Calculated properties

Crystal  Case  Functional  Remark  Result
(2×1) Si(100) with H on every dimer atom, one each  etch step (*Si)2(*SiH)Si(OH) + H2O(g) + H2O(g) → (*Si)(*SiH)Si(OH)2 + *SiH + H2O(g) (H2O breaking the Si-Si back bond, with a second H2O as the proton's relay), 1.18 nm² cell  transition-state theory on ωB97M-V//r2SCAN+rVV10  r2SCAN+rVV10 missed its lab check on barriers  log10 of the rate coefficient in s⁻¹ for crossing the activation barrier from the adsorbed state, 25 °C -18.7; log10 of the rate coefficient in s⁻¹ for crossing the activation barrier from the adsorbed state, 250 °C -6.2; log10 of the rate coefficient in s⁻¹ for crossing the activation barrier from the adsorbed state, 600 °C 0.4
H-terminated Si(110) (except at the reaction site)  reaction CH3* + H* → CH4(g) (recombinative desorption) at two top atoms that surface each other across a trough (Si-CH3 and Ge-H), 1.25 nm² cell  transition-state theory on RPBE//r2SCAN+rVV10  r2SCAN+rVV10 missed its lab check on barriers  log10 of the rate constant of crossing the barrier in s⁻¹ (from the start of the path, 400 °C) -5.3; log10 of the rate constant of crossing the barrier in s⁻¹ (from the start of the path, 600 °C) -1.0; log10 of the rate constant of crossing the barrier in s⁻¹ (from the start of the path, 800 °C) 1.6; log10 of the rate constant of crossing the barrier in s⁻¹ (from the start of the path, 1000 °C) 3.4
amorphous SiO2 surface bearing 4.1 OH groups per nm²  reaction OH* + CF3COOH → O2CCF3* + H2O (surface group's replacement), 1.45 nm² cell  transition-state theory on r2SCAN+rVV10  not checked against measurements; one patch of a glass that a learned potential made  lg(k/s⁻¹), adsorbed state → TS, at 400 °C 3.3